1. Mg4ZnSe5 (I-4m2): DFT-r2SCAN hole mass (harmonic mean over directions) 0.588 m_e
2. CdHg2ZnTe4 (Amm2): DFT-HSE06 hole mass (harmonic mean over directions) 0.136 m_e, energy of mixing from Cd3ZnTe4 and Hg3ZnTe4 in the Amm2 structure 0.977 meV/atom
3. LiH3S2 (C2/m): rVV10 (remark: doubtful) hole mass (harmonic mean over directions) 1.323 m_e
4. GeBiTe2Se (C2): r2SCAN+D3(BJ) hole mass (harmonic mean over directions) 0.383 m_e, highest zone-centre vibration of the computed cell 299.9 cm⁻¹, energy of mixing from GeBiTe3 and GeBiSe3 in the P-31m structure 7.464 meV/atom
5. CdSc2O4 (Fd-3m): DFT-r2SCAN (remark: doubtful) hole mass (harmonic mean over directions) 0.951 m_e
6. TiGe2O6 (P-31m): DFT (LDA) hole mass (harmonic mean over directions) 1.006 m_e
7. Na2TlPO4 (Imm2): DFT-r2SCAN hole mass (harmonic mean over directions) 1.086 m_e
8. Pb3MgS4 (Amm2): DFT (LDA) hole mass (harmonic mean over directions) 0.198 m_e